Computed values

HSE06 hybrid DFT gives the (11-20) surface plane of F3Ir (R-3c, no. 167) (thickness t = 7.4 Å) a theoretical electronic band gap of 2.00 eV.
DFT (PBEsol) gives a neutral Sn-on-Ga antisite defect (SnGa) in Ga2O6SnZn (P-3m1, no. 164) (pure-element reservoirs, 40-atom supercell) (remark: doubtful) a ΔE_f of 1.75 eV.
HSE06 hybrid DFT predicts that a neutral O monovacancy (VO) (site 1 of 3) in BaBr2O6 (C2/c, no. 15) (pure-element reservoirs, 36-atom supercell) (remark: doubtful: it includes the strain energy of another functional's geometry) has a ΔE_f of 0.53 eV.
DFT (PBEsol) predicts that the (100) surface plane of RuZr5 (C2/m, no. 12) (thickness t = 5.1 Å) has a theoretical electronic band gap of 0.00 eV.
r2SCAN meta-GGA gives the (100) surface plane of Au2RhSc (I4/mmm, no. 139) (thickness t = 7.8 Å) a work function φ of 4.33 eV.
DFT (PBEsol) predicts that Nb-site vanadium in FeNbNi2 (I4/mmm, no. 139) (1 in every 9 substituted) (remark: doubtful) has a substitutional energy of 0.10 eV.
HSE12s predicts that Cd7Se8Y (P4/mmm, no. 123) (two solute atoms far from each other) has a DOS within ~0.4 eV of E_F of 0.122 states/eV per atom.
HISS predicts that the (100) surface of CaSc2Pd2 (P4/mbm) (3.9 Å film) has a DOS within ~0.2 eV of E_F of 0.605 states/eV per atom.
AM05 gives Ti-site vanadium in Ir3Ti (P6_3/mmc, no. 194) (1 in every 6 substituted) (remark: doubtful: it includes the strain energy of another functional's geometry) a substitutional energy of 0.61 eV.
HSE06 hybrid DFT gives YAgCu (I4mm) a DOS within ~0.2 eV of E_F of 0.326 states/eV per atom and a mean magnitude of the group velocity on the Fermi surface of 6.988 10⁵ m/s.
OFR2 predicts that a neutral N monovacancy (VN) (next to 2 Hf, 2 Nb and 2 Zr) in Hf2N4NbZr (P4/mmm, no. 123) (pure-element reservoirs, 32-atom supercell) (remark: doubtful: it includes the strain energy of another functional's geometry) has a ΔE_f of 2.60 eV.
r²SCAN+rVV10 gives the (010) surface plane of Ga2MnO4 (C2/m, no. 12) (thickness t = 4.5 Å) (remark: not the ground state) an IP of 4.47 eV.
r2SCAN meta-GGA predicts that the (101) surface of Au2In (I4/mcm) (9.1 Å film) has a work function φ of 4.57 eV.
HSE06 hybrid DFT gives the (010) surface plane of BaSn2Te3 (C2/c, no. 15) (thickness t = 9.9 Å) an EA of 3.15 eV.
MS0 predicts that AlCrGa2O6 (R3, no. 146) has a maximum local spin moment of 2.829 μB.
HISS predicts that a neutral F interstitial (F_i) in CdFe2O4 (I4_1/amd, no. 141) (28-atom supercell) has a theoretical maximum bandgap in the neighbourhood of the Fermi energy of 1.854 eV, a theoretical HOMO-LUMO gap of 1.854 eV, a total spin magnetic moment of the cell of 1 μB and a maximum local spin moment of 4.209 μB. Experimentally, undoped CdFe2O4 (Fd-3m) has a band gap of 2.3 eV.